{"compound": "NiTi (001) surface", "space_group": "P21/m", "system": "4.6 Å film", "method": "r²SCAN+rVV10", "work function Φ [eV]": 3.97}
{"compound": "Nb3Ti5C8", "space_group": "R3m", "system": "B substitutional on C (B_{C}) (site 2 of 8), 4.17% B", "method": "HSE", "electronic DOS in a window of about ±0.4 eV centered on the Fermi energy [states/eV per atom]": 0.195}